DFT results

Formula	Symmetry	System	Functional	ρ [g/cm^3]	Mean NN distance [Å]	min. P–1NN distance [Å]	Longest P bond length in the first coordination shell [Å]	Relative volume change [%]
LaMoP₃	#40	at 4 GPa	GGA-PBEsol	5.921	2.521	2.358	2.800	-21.09